Simulation summary

Compound & Symmetry & Case & Functional & Result \\
\hline
Co$_6$MoTa & P-6m2 & lattice parameters set to TaMoRh$_6$ values & DFT (PBEsol) & density of states N(E) averaged over approximately E$_F$ ± 0.2 eV 1.004 states/eV per atom; spin polarisation of the electronic states near the Fermi level -49.59 %; largest single-site spin moment (m$_{max}$) 0.685 Bohr magnetons \\
Ge$_2$In$_2$Te$_5$ & P-3m1 & - & LAK & density of states N(E) averaged over approximately E$_F$ ± 0.2 eV 0.215 states/eV per atom \\
ditantalum silicide & I4/mcm & -1.2% equibiaxial strain in (110) & r²SCAN+rVV10 & density of states N(E) averaged over approximately E$_F$ ± 0.2 eV 0.488 states/eV per atom \\
Li2PdAl & F-43m & on the lattice of Li2AgAl & HSE06 hybrid DFT & density of states N(E) averaged over approximately E$_F$ ± 0.2 eV 0.342 states/eV per atom; mean carrier speed at the Fermi energy 9.524 10⁵ m/s \\
La2Pd2GeAs & P-6m2 & - & AM05 & density of states N(E) averaged over approximately E$_F$ ± 0.2 eV 0.580 states/eV per atom \\
AlZnNi$_3$Ca & P2/m & - & OFR2 & density of states N(E) averaged over approximately E$_F$ ± 0.2 eV 0.555 states/eV per atom \\
Zr$_6$BSi$_2$ & P-62m & lattice parameters set to Ti$_6$BSi$_2$ values & DFT (PBEsol) & density of states N(E) averaged over approximately E$_F$ ± 0.2 eV 0.825 states/eV per atom \\
Ti2GaP & Cmcm & on the lattice of Zr2GaP & r2SCAN meta-GGA & density of states N(E) averaged over approximately E$_F$ ± 0.2 eV 0.709 states/eV per atom \\
AlZnV$_4$C$_2$ & P-6m2 & lattice parameters set to V$_4$AuAlC$_2$ values & r2SCAN meta-GGA & density of states N(E) averaged over approximately E$_F$ ± 0.2 eV 0.596 states/eV per atom \\
Pt$_2$ZrSe$_4$Te$_2$ & P-3m1 & - & DFT (PBEsol) & density of states N(E) averaged over approximately E$_F$ ± 0.2 eV 0.292 states/eV per atom \\
ZnPdV$_4$ & P4/mmm & - & LDA (VWN) & density of states N(E) averaged over approximately E$_F$ ± 0.2 eV 1.070 states/eV per atom \\
Ta$_5$Sc & Cmmm & - & HSE06 hybrid DFT & density of states N(E) averaged over approximately E$_F$ ± 0.2 eV 1.073 states/eV per atom \\
Co4Ni & Immm & - & WC & density of states N(E) averaged over approximately E$_F$ ± 0.2 eV 1.143 states/eV per atom; spin polarisation of the electronic states near the Fermi level -73.05 %; largest single-site spin moment (m$_{max}$) 1.709 Bohr magnetons \\
Pd3Cd & Pm-3m & - & DFT (PBEsol) & density of states N(E) averaged over approximately E$_F$ ± 0.2 eV 0.948 states/eV per atom \\
Ni$_6$NbGe & P-6m2 & - & DFT-LDA & density of states N(E) averaged over approximately E$_F$ ± 0.2 eV 0.436 states/eV per atom \\
Al$_3$Cu$_2$Ru & P4/mmm & - & AM05 & density of states N(E) averaged over approximately E$_F$ ± 0.2 eV 0.197 states/eV per atom \\